Calculated properties

crystal	space group	functional	remark	energy relative to the I212121 order [meV/atom]
GeSSe	Pc	HSE03	doubtful: it includes the strain energy of another functional's geometry	0.714